First-principles data

second transition state (TS2) of Ge–Si bond oxidation by H2O2 in water, Ge(SiH3)(OH)2–SiH3 SiGe model cluster, no further explicit waters, etchant at 1 mol/L, multistep oxidation; at this point: Si-O forms and Ge-O breaks; ωB97M-V/SMD//B3LYP-D4; Wiberg bond index of the Ge–Si bond to the leaving group 0.92; IAO atomic charge at the Ge centre 0.80 e; IAO charge q(Si) of the leaving atom 0.53 e
transition state for hydrolysis of the Ge-Si bond of the GeH2(SiH3)-SiH3 cluster model of SiGe in water, 1 further explicit water, in pure water, direct path with no adduct; at this point: Ge-O forms, Ge-Si breaks and H transfer; ωB97M-V/SMD//B3LYP-D4; Wiberg bond index of the Ge–Si bond to the leaving group 0.37; IAO atomic charge at the Ge centre 0.50 e; IAO charge q(Si) of the leaving atom -0.13 e; Wiberg index for the partially formed Ge-O bond 0.46